Al_Cd-doped wurtzite CdSe (P63mc, 1.39% of Cd sites, 2.4×10²⁰ cm⁻³), ordered doping with neutral centers, lattice parameters constrained to undoped r2SCAN+rVV10 values, excluding spin-orbit coupling by DFT (r2SCAN) (remark: the same calculation in HSE06 missed its lab check) => optical bandgap increase with E_F raised rigidly in the undoped host bands to give the same electron count 0.905 eV, optical effective mass of the undoped host in the rigid-band approximation at the same electron concentration 0.260 m₀, unscreened free-carrier plasma energy from rigid filling of the undoped host's conduction bands to the same electron concentration 1.14 eV
Ti(0001) surface, no adsorbates or surface termination groups, reaction CoCp(CO)2 → Co(C5H5)(CO)* + CO* (dissociative adsorption), 1.19 nm² supercell by transition-state theory on RPBE//r2SCAN+rVV10 (remark: r2SCAN+rVV10 missed its lab check on barriers; its electronic state is in doubt; may bind too weakly, as it quenches the slab's magnetism in r2SCAN+rVV10; r2SCAN+rVV10's magnetism here may be an artefact) => log10(k/s⁻¹) from the adsorbed state at 100 °C 4.4, log10(k/s⁻¹) from the adsorbed state at 200 °C 6.2, log10(k/s⁻¹) from the adsorbed state at 300 °C 7.4, log10(k/s⁻¹) from the adsorbed state at 400 °C 8.2
dissociative step H₂* → 2 H* on the Ru(0001) slab precovered to 1.9 Me-amd nm⁻², 1.59 nm² cell, Me-amd: N,N'-dimethylacetamidinate by RPBE//rev-vdW-DF2 (remark: the top lies below the separated reactants or products) => forward activation barrier from the adsorbed reactant -0.15 eV, reverse barrier referenced to the products adsorbed separately 0.93 eV, E_TS relative to the gas-phase reactant -0.28 eV
anatase TiO2 (I41/amd) with Sn on 3.12% of the Ti sites (9.1×10²⁰ cm⁻³), periodic array of neutral dopants, at the undoped r2SCAN lattice, no spin-orbit coupling by LAK on r2SCAN geometries (remark: the same calculation in HSE06 missed its lab check) => calculated ΔE_g on doping (host-like band edges) 0.051 eV